We ran GGA-PBEsol on the (11-20) surface of SrLaAsS (space group R3m) (8.6 Å film) and found that its surface energy is 0.95 J/m².